Formula  Symmetry  System  expt.  Theory  Remark  IP [eV]
CuGeNO  Pmc21  (010) surface, 13.5 Å film  -  HSE06  -  6.4
AgInZrTe3  #11  (0 1 0) face, 4.1 Å film  -  HSE06  -  5.7
Ga2Al2NP3  #8  (0 1 0) face, 9.1 Å film  -  HISS  -  6.1
YbNiC2  #38  (0 1 0) face, 4.5 Å film  -  PBEsol  4f levels left out  4.4
Rb2TeSe2  Cmc21  (110) surface, 12.7 Å film  -  PBEsol  -  4.0
HfZrTiS6  #8  free-standing 2D crystal, 2 layers  -  HLE16  -  7.9
ScInSnF6  P3  sheet, 1 layer  -  HSE06  doubtful  8.2
AgGeSiP3  #8  (0 1 0) face, 3.8 Å film  -  PBEsol  -  5.3
HfZrSSe3  -  free-standing 2D crystal  -  PBEsol  -  5.6
CsBeF3  #19  (0 0 1) face, 12.9 Å film  -  r2SCAN  -  7.6
In2Al3P5  R3m  (11-20) surface, 6.0 Å film  -  r2SCAN  -  5.7
SnS  P4/nmm  (001) surface, 5.7 Å film  SnS (Pnma): ionisation energy = 4.71 eV (single crystal, 300 K, XPS)  HISS+SOC  -  5.0
Bi4Sb2SeTe8  -  sheet  -  HSE06  -  5.5
pyroxene-type BiGaO3  -  (0 0 1) face, 19.8 Å film  -  r²SCAN+SOC  -  5.1
KTlO  C2/m  (010) surface, 3.6 Å film  -  r2SCAN  -  4.3
CdSn2O2Br2  -  N substituting for O in a sheet, 10% N  -  r2SCAN  -  6.0